GaN(0001), with OH on three in four of the top Ga atoms and H2O on the rest, recoil ejection of Ga(OH) from the surface, kick along the outward normal to the group Ga(OH) as a whole, which has 3 Ga-N bonds to the surface and whose Ga lies 2.34 Å below the highest atom, 1.05 nm² cell at 0 K, one trajectory after a recoil of 11.01 eV by r²SCAN molecular dynamics → restoring force on Ga(OH) at 11.8 fs 4.78 eV/Å, restoring force on Ga(OH) at 22.3 fs 5.90 eV/Å, restoring force on Ga(OH) at 37.3 fs 5.45 eV/Å, restoring force on Ga(OH) at 56.8 fs 1.99 eV/Å, restoring force on Ga(OH) at 82.3 fs 0.93 eV/Å, restoring force on Ga(OH) at 112.3 fs 1.09 eV/Å